Calculated properties

DFT-PBEsol gives Ca3W2N6 (I4/mmm, No. 139) a C33 of 211.3 GPa, a C44 of 51.14 GPa, a ν (Hill average) of 0.297, a polycrystalline P-wave velocity of 6.141 km s⁻¹, a S-wave velocity of the polycrystalline material of 3.300 km s⁻¹ and a θD^el of 462.9 K.
DFT-r2SCAN gives ScZr8 (P6/mmm, No. 191) a ΔHf of -0.04 eV/atom.
r²SCAN+rVV10 gives CoPt2Ni (Pmm2) a magnetization M of 0.92 Bohr magnetons per atom.
DFT-r2SCAN gives willemite-II Si3N4 (I-43d, No. 220) a theoretical maximum gap around the Fermi energy of 4.736 eV and a theoretical ε(lowest unoccupied) − ε(highest occupied) of 4.736 eV. Measurements on Si3N4 (amorphous) find a band gap of 5.0 eV (stoichiometric).
PBEsol+DMFT predicts that a neutral Co vacancy in Mo2CoNi (I4/mmm) (32-atom cell) has a maximum dynamically screened moment of a d shell in the paramagnetic state of 0.467 μ_B and a max. instantaneous d moment of 1.771 μ_B.
DFT (LDA) predicts that a neutral C vacancy in Sn3Ge4C (P3m1, No. 156) (supercell size: 32 atoms) has an electronic density of states near the Fermi level (within about 0.4 eV) of 0.242 states/eV per atom.
DFT-PBEsol gives the UAu2Al2 (110) surface (Cmme, No. 67) (4.3 Å thin film) (remark: not the ground state) an electronic density of states near the Fermi level (within about 0.2 eV) of 1.912 states/eV per atom and a near-EF spin polarization of 58.17 %.
DFT-r2SCAN gives the Cs2AsF5 (100) surface (I4mm, No. 107) (16.5 Å thin film) a theoretical lowest direct bandgap of 5.178 eV.
MGGAC gives a thin film exposing the (100) face of Pd7Cu5 (thickness ≈ 7 Å, indexed as {10-10} in the underlying hexagonal cell, Ni substituted for the outermost Cu) an electronic density of states near the Fermi level (within about 0.2 eV) of 0.726 states/eV per atom, a near-EF spin polarization of -25.79 % and a largest local spin magnetic moment μ_spin of 1.288 μ_B.
r²SCAN+rVV10 gives Na substituting for W in hexagonal WSi2 (P6222) (1 in 9) a substitution energy of 3.31 eV.
rVV10 gives a sheet of Zr2TiS4Se2 (Cm) (1 layer) an energy of cleavage of 0.39 J/m².
HISS gives Y3C (Immm, No. 71) an electronic density of states near the Fermi level (within about 0.4 eV) of 0.773 states/eV per atom.
MACE-MPA-0 (machine-learned potential) predicts that Hf5Zr3Pt2Cu2 (Cm) has a shear modulus (VRH average) of 51.23 GPa, a polycrystalline Young's modulus (Hill) of 136.9 GPa, a frequency of the highest optical mode at Γ in the computed cell of 193.6 1/cm, a ΔE_mix vs. Cmmm Hf4PtCu and Cmmm Zr4PtCu of 4.491 meV per atom, a ν (Hill average) of 0.336 and a polycrystalline P-wave velocity of 4.159 km s⁻¹.
DFT-r2SCAN predicts that a neutral Al vacancy (site 2 of 3) in CaCu6Al6 (C2/m, No. 12) (supercell size: 26 atoms) has a mean outward relaxation of the nearest neighbours around the defect of -0.010 Å and a maximum host-atom displacement of 0.197 Å.
DFT-PBEsol gives a Ge-for-Cu substitution in CuAl2O4 (Fddd, No. 70) (substituted fraction x = 1/4) an electronic density of states near the Fermi level (within about 0.4 eV) of 0.396 states/eV per atom, a near-EF spin polarization of -45.70 %, a cell spin magnetic moment of 1 μ_B and a largest local spin magnetic moment μ_spin of 0.294 μ_B.
DFT-r2SCAN gives a (100) film of Fe3Ir8 (about 8 Å thick ({510} on the underlying cubic axes)) a magnetization M of 0.99 Bohr magnetons per atom.
DFT-HSE06 predicts that the (100) surface of CoNiInSb (P21) (9.7 Å film) has an electronic density of states near the Fermi level (within about 0.2 eV) of 0.387 states/eV per atom.
PBEsol+DMFT predicts that a Cd-for-Fe substitution in tetragonal Fe2B (I4/mcm, No. 140) (substituted fraction x = 1/16) has a maximum dynamically screened moment of a d shell in the paramagnetic state of 1.316 μ_B and a max. instantaneous d moment of 2.132 μ_B.
DFT-PBEsol gives a Nb-for-W substitution in W2B (I4/mcm, No. 140) (substituted fraction x = 1/16) an electronic density of states near the Fermi level (within about 0.4 eV) of 0.536 states/eV per atom.
PET-MAD-S 1.6 (machine-learned potential) predicts that Be3ZnTe2S2 (Cmm2, No. 35) has a ΔHf of -0.74 eV/atom.
r²SCAN+D3(BJ) gives Hf2NbTe2 (I4/mmm, No. 139) a cell parameter a of 3.636 Å and a c-axis length of 17.97 Å.
PET-OMAD-S (machine-learned potential) predicts that TaV3Cu2 (Amm2, No. 38) has a cell volume per atom of 13.2 Å^3/atom.
DFT-PBEsol gives Ti2Ag5 (I4/mmm, No. 139) a bulk elastic modulus of 122 GPa.
mBEEF gives Hf3Si2 (P4/mbm, No. 127) an electronic density of states near the Fermi level (within about 0.4 eV) of 0.649 states/eV per atom.
DFT-HSE06 predicts that SnGe2SiTe4S4 (P2, No. 3) has a theoretical electronic band gap of 1.32 eV.
DFT-HSE06 gives the CrPd3Au (001) surface (C2/c, No. 15) (9.0 Å thin film) (remark: not the ground state) an electronic density of states near the Fermi level (within about 0.2 eV) of 0.257 states/eV per atom, a near-EF spin polarization of 21.90 % and a largest local spin magnetic moment μ_spin of 3.853 μ_B.
DFT-r2SCAN predicts that Ba2NiO4 (I4/mmm, No. 139) has a theoretical electronic band gap of 0.00 eV.
PET-OMat-S (machine-learned potential) gives CaCoMnGe2 (I-4m2, No. 119) (remark: without LO-TO splitting) a highest optical phonon frequency at Γ of 279 1/cm.
rVV10 gives a Sb-for-Sn substitution in SnZrBr6 (C2/m, No. 12) (substituted fraction x = 1/4) (remark: doubtful) a theoretical maximum gap around the Fermi energy of 1.290 eV.
DFT-r2SCAN gives the SrCuCrAs2 (100) surface (I-4m2, No. 119) (8.0 Å thin film) a specific surface energy of 0.77 J/m².
HISS predicts that ScAl2CNO (R-3m, No. 166) has a theoretical maximum gap around the Fermi energy of 1.513 eV and a theoretical ε(lowest unoccupied) − ε(highest occupied) of 1.513 eV.
PET-OMat-S (machine-learned potential) predicts that U2Ni2In (P4/mbm, No. 127) has a cell volume per atom of 19.3 Å^3/atom.